DFT results

Q: What does r2SCAN+rVV10 give for a polar o-phase (Pca21) ZrO2 (100) film with 2 layers of metal ions and vacuum on both sides (P ∥ c, 2 H2O(ads) per face, 26 Å² cell) (remark: not checked against measurements; sensitive to the arrangement of H; the k-mesh can miss a band edge)?
A: The electron affinity from the bulk CBM, averaged over both surfaces is 1.76 eV.

Q: What does r2SCAN+rVV10 give for a t-Hf0.5Zr0.5O2 (112) slab in vacuum (P42/nmc, 10 cation layers) (hkl relative to a 3.6 Å × 3.6 Å × 5.2 Å cell, alternating Hf and Zr cation planes, unpassivated) (remark: not checked against measurements; it may have no barrier to the lower form; only metastable; the k-mesh can miss a band edge)?
A: The electron affinity from the bulk CBM, averaged over both surfaces is 2.39 eV.